First-principles data

| crystal | symmetry | system | theory | remark | result |
|---|---|---|---|---|---|
| hydroxylated monoclinic HfO2(-111), with 2.3 terminal OH and 2.3 bridging OH per nm² | - | reaction Mo(CO)6 → Mo(CO)5* + CO (neutral ligand's displacement), 1.31 nm² cell | r2SCAN+rVV10 | - | Bader partial charge of the reacting oxygen atom at the transition state -1.34 e; Bader partial charge of the reacting molybdenum atom at the transition state 1.47 e; Bader partial charge of the reacting carbon atom at the transition state 1.03 e |
| a-InGaO (In:Ga = 1:2) | - | O atom (bonded to 1 In and 2 Ga at 1.82 to 2.12 Å), defect-free, quenched sample 2 | r2SCAN | such values missed their lab check; a learned potential made the glass | ¹⁷O QCC (C_Q) 5.09 MHz; asymmetry parameter η of the electric field gradient tensor 0.52 |
| the aqueous cleavage of the Si-N bond of Si(OH)3-NH2 (a cluster model of silicon nitride) by HF2⁻ with NH4⁺ | - | 3 further explicit waters, etchant at 1 mol/L, its parts already together, associative path | ωB97M-V/C-PCM//B3LYP-D4 | this method missed its lab check; the change with temperature is unreliable; ωB97M-V's Si-N barriers are far below those from measured etch rates | log10 of the pseudo-first-order Eyring rate constant per bond in s⁻¹ at 80 °C and 1 mol/L preassociated etchant 7.8 |
| cubic Y2O3 | Ia-3 | yttrium monovacancy, charge -3, on the Y site with 6 O at 2.28 Å, atom: Y with 6 O at 2.14 to 2.42 Å, 3.5 Å from the defect | HSE06 ΔSCF on r2SCAN geometries | such values missed their lab check, which had only other elements | Y 3d XPS chemical shift vs. the equivalent site in the defect-free crystal -1.06 eV; Y 3d core-level binding energy shift relative to the average over Y sites in the perfect crystal -1.09 eV |